Computed values

Compound; Space group; Case; Theory; Remark; Energy of formation [eV]
CsRbTeSe4; Cm; neutral Te(Se) (site 1 of 2), relative to the pure elements, supercell of 28 atoms; PET-MAD-S 1.6+D3(BJ) (machine-learned potential); -; 0.20
VNbC2; P-6m2; neutral Vac(Nb), relative to the pure elements, supercell of 36 atoms; PET-OMat-S (machine-learned potential); -; 4.64
Bi2Se3O10; C2/c; neutral Se vacancy (4-fold site), 30-atom cell, from the pure elements; revPBE+D3(BJ); doubtful: it includes the strain energy of another functional's geometry; 5.25
Cd8Se7Te; P1; neutral V(Cd) (site 7 of 8), relative to the pure elements, supercell of 32 atoms; PET-OMat-S (machine-learned potential); -; 3.03
Mg2SnGeO6; R3; neutral V(Mg) (site 2 of 2), relative to the pure elements, supercell of 40 atoms; PBE; -; 8.63
In4AsSb3; R3m; neutral V(In) (site 4 of 4), relative to the pure elements, supercell of 32 atoms; PBE; -; 2.39
Ba3N; P-31m; neutral V(N), barium-rich, 24 atoms/cell; LDA; -; 0.80
Ti2CN; R-3m; neutral V(Ti), relative to the pure elements, supercell of 28 atoms; PET-MAD-S 1.6 (machine-learned potential); -; 6.30
Ta5NbN6; Pm; neutral Nb(Ta) (site 3 of 5), relative to the pure elements, supercell of 24 atoms; r2SCAN+rVV10; -; 0.01
distrontium copper trioxide (Sr2CuO3); Immm; neutral V(O) (next to 2 Cu), relative to the pure elements, supercell of 30 atoms; MACE-MPA-0 (machine-learned potential); -; 2.49
Mg2AlInP2O10; P21; neutral Li interstitial, 32-atom cell, from the pure elements; SevenNet-0 (machine-learned potential); -; -1.33
SnSb2Te4; -; neutral Te-on-Sn antisite in a sheet, 28-atom cell, from the pure elements; optB88-vdW; doubtful: it includes the strain energy of another functional's geometry; 1.58
Ti2TaRuAl8; Amm2; neutral Al-on-Ti antisite (site 1 of 2), 36-atom cell, from the pure elements; PET-MAD-S 1.6 (machine-learned potential); -; 1.84
rutile CrO2; P42/mnm; neutral O vacancy, 24-atom cell, Cr-rich; r2SCAN; -; -0.59
Ta3NbC4; Cmmm; neutral V(Ta) (site 1 of 2), relative to the pure elements, supercell of 32 atoms; r2SCAN; -; 3.97
InAlSb2; P3m1; neutral V(In), relative to the pure elements, supercell of 36 atoms; r2SCAN; doubtful: it includes the strain energy of another functional's geometry; 2.42
Zn2SnGeO6; R3; neutral Zn-on-Sn antisite, 40-atom cell, from the pure elements; PBE; -; 3.50
LuNaSSe; I41md; neutral Na-on-Lu antisite, 32-atom cell, from the pure elements; PBE+D3; doubtful: it includes the strain energy of another functional's geometry; 5.05
RuPd4AlI2; I4/mmm; neutral V(Ru), relative to the pure elements, supercell of 32 atoms; PBE+D3(BJ); -; 0.69
Cd7S5Se2; R3m; neutral Se(S) (site 1 of 5), relative to the pure elements, supercell of 42 atoms; r2SCAN+rVV10; doubtful: it includes the strain energy of another functional's geometry; 0.12
HfZrC2; R-3m; neutral Zr(Hf), biaxially strained by +1% in the (0001) plane ({111} in cubic notation), cell of 32 atoms, elemental reference states; PBEsol; doubtful: it includes the strain energy of another functional's geometry; 0.14
wurtzite indium(III) nitride; P6_3mc; neutral V(N), indium-rich, 36 atoms/cell; PET-OMat-S (machine-learned potential); -; 1.11
GaAl3O6; R3; neutral Al(Ga), relative to the pure elements, supercell of 40 atoms; LDA; doubtful: it includes the strain energy of another functional's geometry; -2.83
Al2InGa3Sb6; Cm; neutral In-on-Sb antisite (site 3 of 4), 36-atom cell, from the pure elements; r2SCAN; -; 1.79